We ran r²SCAN on Cd on the Al site (14-fold site) in tetragonal Al3Ni2Pt [P4/mmm] (site fraction 1/12) and found that its length of lattice vector a is 2.950 Å, its lattice parameter c is 8.886 Å, its ⟨dNN⟩ (dopant site, 14-fold coordination) is 2.749 Å and its relative change in mean atomic volume is 2.005 %. We ran GGA-PBEsol on monoclinic Sc5GeSe3S2 [Cm] and found that its density of states N(E) averaged over approximately EF ± 0.4 eV is 0.224 states/eV per atom, its Voigt–Reuss–Hill shear modulus is 52.15 GPa, its isotropic Young's modulus in the Voigt–Reuss–Hill (VRH) scheme is 127.6 GPa, its maximum zone-centre vibrational frequency of the computational cell is 302.5 1/cm, its energy relative to the composition-weighted average of Sc5GeSe5 and Sc5GeS5 in their C2/m forms is 5.553 meV/atom and its Hill-averaged Poisson ratio is 0.224. We ran GGA-PBEsol on monoclinic magnesium tantalate [C2/m] and found that its Debye temperature (elastic) is 370.1 K. We ran HISS on xifengite (Fe5Si3) and found that its density of states N(E) averaged over approximately EF ± 0.4 eV is 0.205 states/eV per atom, its spin polarization ratio near the Fermi energy is -10.35 % and its largest atomic spin magnetic moment is 2.711 μ_B. When it is measured, the ordered moment is 1.55 μB (D8_8 (Mn5Si3 type), for Fe, 0 K, 6g site). When W2RuNi2Si4 [P3m1] is calculated with SevenNet-0 (machine-learned potential) (remark: doubtful: it relaxed to a cell whose proportions differ from the given one's by over 8%; without LO-TO splitting), the maximum zone-center phonon frequency (no LO-TO splitting) is 362 1/cm. When a monoclinic V2Sc2O7(010) slab [C2/m] (13.3 Å thick) is calculated with r2SCAN+D3(BJ), the electron affinity is 3.33 eV. When tetragonal Co2YBaO5 [P4/mmm] is calculated with PBEsol+DMFT, the largest lasting magnetic moment of any d shell in the paramagnetic regime is 2.923 μ_B and the maximum short-time (τ = 0) d-shell moment is 3.009 μ_B. When Ni on the Zn site in trigonal InZnCa [P31m] (site fraction 1/9) is calculated with GGA-PBEsol, the density of states N(E) averaged over approximately EF ± 0.4 eV is 0.594 states/eV per atom.